Simulation summary

Within r2SCAN, rhombohedral Ta2B2C in No. 166 is found to have a shear elastic modulus of 213 GPa and a Young's modulus of elasticity of 525 GPa.
rhombohedral GdAlSiO in No. 166 was studied in r2SCAN, where its shear elastic modulus equals 63 GPa and its Young's modulus of elasticity equals 155 GPa.
Mn2IrBe3 in P63/mmc was studied in r2SCAN, where its shear elastic modulus equals 98 GPa and its Young's modulus of elasticity equals 233 GPa.
trigonal Cd2Te3I2Br2 in No. 164 was studied in r²SCAN+D4, where its shear elastic modulus equals 10 GPa and its Young's modulus of elasticity equals 24 GPa.
Within r²SCAN+rVV10, trigonal Y2O2Se (yttrium oxyselenide) in No. 164 is found to have a shear elastic modulus of 69 GPa and a Young's modulus of elasticity of 174 GPa.
triclinic Co3Mn7O11 in No. 1 was studied in r²SCAN+U, where its shear elastic modulus equals 56 GPa and its Young's modulus of elasticity equals 148 GPa.
Within r²SCAN+U, rhombohedral CuZnAsO4 in No. 146 is found to have a shear elastic modulus of 17 GPa and a Young's modulus of elasticity of 48 GPa.
cubic Sc3GaB in No. 221 was studied in PBEsol, where its shear elastic modulus equals 55 GPa and its Young's modulus of elasticity equals 135 GPa.